Calculated properties

ferroelectric orthorhombic hafnium dioxide, F_O-La_Hf pair, charge -1, spin 1/2, on the O site with 3 Hf at a mean 2.10 Å, about C1 symmetry, nucleus: Hf with 6 O at 2.07 to 2.40 Å and 1 F at 2.15 Å, with the most spin
functional: PBEsol on HSE06 geometries
remark: hardly checked against measurements for such a metal; this charge is never the stable one; the electron may be partly the host's own; the orbital term is left out, and may be large; the isotropic part lacks core polarization
Hf-177 isotropic HFCC: 16.4 MHz
¹⁷⁷Hf anisotropic hyperfine parameter b (A∥ = a + 2b): 7.64 MHz